Computed values

Formula & Symmetry & System & Theory & Result \\
\hline
rubidium scandium oxide RbScO$_{2}$ & I$\bar{4}$2d & (110) face, 6.3 Å film & HSE06 & mean distance to the nearest neighbour 2.156 Å; distance between the film's outermost nuclei 4.880 Å; shortest distance between two atoms 1.831 Å \\
Ag$_{2}$ClF$_{2}$ & Fddd & (001) face, 4.7 Å film & r²SCAN+D3(BJ)-ATM & work function 6.6 eV \\
barium platinum gallium germanide Ba$_{2}$Pt$_{6}$GaGe & R$\bar{3}$m & neutral Ge$_\text{Pt}$, 30-atom cell & r2SCAN & mean outward shift of the defect site's first shell of neighbours -0.022 Å; largest shift of a host atom 0.188 Å \\
thallium copper tin selenide Tl$_{2}$Cu$_{2}$SnSe$_{4}$ & Fmm2 & (110) face, 12.0 Å film & r2SCAN & surface energy 0.2 J/m² \\
strontium zinc aluminum germanide Sr$_{2}$Zn$_{4}$AlGe$_{3}$ & P$\bar{4}$m2 & neutral Al$_\text{Zn}$ (site 1 of 3), 30-atom cell & PBEsol & density of states within about 0.4 eV of the Fermi level 0.228 states/eV per atom \\
Y$_{6}$GaBi$_{2}$ intermetallic & P31m & La$_\text{Y}$ (11-fold site), 1 in 18 & r²SCAN+SOC & density of states within about 0.4 eV of the Fermi level 1.203 states/eV per atom \\
BaPd$_{2}$Ga intermetallic & R$\bar{3}$m & (11$\bar{2}$0) face, 4.4 Å film & r²SCAN+SOC & surface energy 0.9 J/m² \\
gallium aluminum phosphide Ga$_{5}$Al$_{2}$P$_{7}$ & Cm & neutral P$_\text{Al}$ (site 1 of 2), 42-atom cell, from the pure elements & PET-OMat-S (machine-learned potential) & defect formation energy 2.9 eV \\